Calculated properties

r2SCAN+rVV10 gives monoclinic (P21/c) HfO2 with Sr on 3.12% of the cation sites and compensating vacancies on 1.56% of the O sites (clamped to the polar phase's (001) plane at +3% biaxial strain, in its own lowest orientation, one quasi-random Hf31SrO63 cell) a mass density ρ of 9.811 g cm⁻³ and an effective polar phonon frequency of 330 cm⁻¹. r2SCAN+rVV10 gives polar orthorhombic (Pca21) ZrO2 with Er on 6.25% of the cation sites and compensating vacancies on 1.56% of the O sites ((111) film at +2% biaxial strain, one quasi-random Zr30Er2O63 cell) a mass density ρ of 6.055 g cm⁻³ and an effective polar phonon frequency of 270 cm⁻¹. r2SCAN+rVV10 gives polar orthorhombic (Pca21) Hf0.5Zr0.5O2 with Gd on 6.25% of the cation sites and compensating vacancies on 1.56% of the O sites ((001) film at -1% biaxial strain, one quasi-random Hf15Zr15Gd2O63 cell) a mass density ρ of 8.318 g cm⁻³ and an effective polar phonon frequency of 310 cm⁻¹. r2SCAN+rVV10 predicts that Ce-doped monoclinic Hf₀.₅Zr₀.₅O₂ (P21/c) with 6.25% of cation sites substituted (clamped to the polar phase's (001) plane at -1% biaxial strain, in its own lowest orientation, one quasi-random Hf15Zr15Ce2O64 cell) has a mass density ρ of 8.048 g cm⁻³ and an effective polar phonon frequency of 350 cm⁻¹. r2SCAN+rVV10 predicts that P21/c ZrO₂ with 6.25% Y on the cation sublattice, 1.56% compensating vacancies on the O sublattice and sequential dopant filling of adjacent (010) cation planes (indexed in the polar cell) (stress-free, Zr30Y2O63 cell) has a mass density ρ of 5.753 g cm⁻³ and an effective polar phonon frequency of 344 cm⁻¹. rev-vdW-DF2 gives solid Ga(C9H11F6N2O)(Me)2 (C9H11F6N2O has SMILES CN(C)CCN=C(C=C([O-])C(F)(F)F)C(F)(F)F) (molecular crystal, space group P21/c, 4 formula units per primitive cell, hypothetical packing copied from the In analogue, an ordered model of a disordered crystal) a ρ_calc of 1.685 g cm⁻³ and a unique-axis length of 10.573 Å. r2SCAN+rVV10 gives tetragonal (P42/nmc) HfO2 with Sc on 12.5% of the cation sites and Nb on 12.5% of the cation sites (stress-free, one quasi-random Hf24Sc4Nb4O64 cell) (remark: the tetragonal cell is distorted, and is tetragonal only on average) a mass density ρ of 9.232 g cm⁻³ and an effective polar phonon frequency of 212 cm⁻¹. r2SCAN+rVV10 gives wurtzite-structure ZnO with 33.3% of its cation sites occupied by Mg ((0001) film at +3% biaxial strain, one quasi-random Zn32Mg16O48 cell) a mass density ρ of 4.711 g cm⁻³, an effective polar-mode frequency perpendicular to the c-axis of 423 cm⁻¹ and an effective polar phonon frequency along c of 359 cm⁻¹.